Calculated properties

Within r2SCAN with HSE06 band edges, the InP(110)/YSi interface (remark: this method failed a lab check: a barrier's change between two contacts on one III–V crystal; this method failed a lab check: a barrier's change between two nitrides or other such compounds on Si or Ge) is found to have an n-type barrier height of 0.30 eV and a p-type barrier height of 1.03 eV.
the β-Ga2O3(100)/TaPd2 interface was studied in r2SCAN with HSE06 band edges (remark: this method failed its lab check), where its n-type barrier height equals 0.27 eV and its p-type barrier height equals 3.91 eV.
Within r2SCAN+rVV10 with HSE06 band edges, HgIn(01-12) on a MgB7(001) substrate (remark: this method failed a lab check: a barrier's change between two metals on one substrate) is found to have an n-type barrier height of 0.74 eV and a p-type barrier height of 1.41 eV.
the InGaAs2(001)/VB interface was studied in r2SCAN with HSE06 band edges (remark: this method failed its lab check), where its n-type barrier height equals 0.01 eV and its p-type barrier height equals 0.51 eV.
Er3Si5 on AlGaAs2(001) was studied in r2SCAN with HSE06 band edges (remark: this method failed a lab check: a barrier's change between two contacts on one III–V crystal; this method failed a lab check: a barrier's change between two nitrides or other such compounds on Si or Ge; 4f levels left out), where its n-type barrier height equals 0.41 eV and its p-type barrier height equals 1.33 eV.
Within r2SCAN with HSE06 band edges, the ZnO(10-10)/VPt3 interface (remark: this method failed its lab check) is found to have an n-type barrier height of -0.24 eV and a p-type barrier height of 2.74 eV.
Within r2SCAN+rVV10 with HSE06 band edges, Ti9Se2(010) on a RuGe(100) substrate (remark: this method failed a lab check: a barrier's change between two metals on one substrate) is found to have an n-type barrier height of 0.35 eV and a p-type barrier height of 0.20 eV.
Within r2SCAN with HSE06 band edges, the Si(111)/Hf3Si2 interface, with Ge segregation (remark: this method failed its lab check) is found to have an n-type barrier height of 0.40 eV and a p-type barrier height of 0.72 eV.
Pt2Te3(0001) on a Cs2Se3(110) substrate was studied in r2SCAN+rVV10 with HSE06 band edges (remark: this method failed a lab check: a barrier's change between two metals on one substrate), where its n-type barrier height equals 1.18 eV and its p-type barrier height equals 0.46 eV.
Within r2SCAN with hybrid band edges, amorphous Hf0.6Ga0.4O1.8 on GaN (remark: a learned potential made the glass; this method failed a lab check: barrier for electrons) is found to have a CBO (Hf0.6Ga0.4O1.8 relative to GaN) of 1.485 eV.
Within r2SCAN+rVV10 with HSE06 band edges, Pm-3m LaSn3(111) on P3m1 CuScS2(11-20) (remark: this method failed a lab check: a barrier's change between two metals on one substrate) is found to have an n-type barrier height of 0.74 eV and a p-type barrier height of 1.11 eV.
Within r2SCAN with HSE06 band edges, the ZnO(0001)/LaNi3 interface (remark: this method failed its lab check) is found to have an n-type barrier height of -0.52 eV and a p-type barrier height of 3.02 eV.
Hf2Si on BAs(001) was studied in r2SCAN with HSE06 band edges (remark: this method failed its lab check), where its n-type barrier height equals 1.12 eV and its p-type barrier height equals 0.64 eV.
Within r2SCAN with HSE06 band edges, the Si(111)/TiSi2 interface, with Be segregation (remark: this method failed its lab check) is found to have an n-type barrier height of 0.60 eV and a p-type barrier height of 0.52 eV.
Within r2SCAN with HSE06 band edges, the Ga2AsP(001)/NbB interface (remark: this method failed its lab check) is found to have an n-type barrier height of 0.92 eV and a p-type barrier height of 0.89 eV.
a-Ta2O5/4H-SiC was studied in r2SCAN with hybrid band edges (remark: a learned potential made the glass; this method failed a lab check: barrier for electrons), where its CBO (Ta2O5 relative to 4H-SiC) equals 0.463 eV.
H as an interstitial at the interface of Ti5Si3(0001) on Si(111) (1.95×10¹⁴ per cm²) was studied in r²SCAN (remark: an idealized interface; this method failed its lab check), where its electron Schottky barrier height equals 0.46 eV and its barrier height for hole injection from the contact equals 0.32 eV.
Ir(111) on YVO4(100) (zircon structure) was studied in r2SCAN+rVV10 with HSE06 band edges, where its n-type barrier height equals 0.86 eV.
a-LaNbO4/GaN was studied in r2SCAN with hybrid band edges (remark: a learned potential made the glass; this method failed a lab check: barrier for electrons), where its CBO (LaNbO4 relative to GaN) equals 1.336 eV.
the AlN(10-10)/YCu2 interface was studied in r2SCAN with HSE06 band edges (remark: this method failed its lab check), where its n-type barrier height equals 2.87 eV and its p-type barrier height equals 2.73 eV.
the Pt3Sn(111)/CaSnO3(001) interface was studied in r2SCAN+rVV10 with HSE06 band edges, where its n-type barrier height equals 1.33 eV.
Within r2SCAN+rVV10 with HSE06 band edges, the Cu(001)/β-gallia-structured Ga2O3(010) interface is found to have an n-type barrier height of 1.26 eV. In experiments on Cu on Ga2O3 (β), the Schottky barrier for electrons is 1.13 eV (n-type, doping 5-8E18 per cm3, e-beam evaporated contact, ideality factor 1.53, I-V).
Within r2SCAN with hybrid band edges, a-Ta0.9Si0.1O2.45/GaN (remark: a learned potential made the glass; this method failed a lab check: barrier for electrons) is found to have a CBO (Ta0.9Si0.1O2.45 relative to GaN) of 1.327 eV.
Within r2SCAN with HSE06 band edges, Hf2Ga3 on 4H-SiC(0001) (remark: this method failed its lab check) is found to have an n-type barrier height of 1.04 eV and a p-type barrier height of 2.10 eV.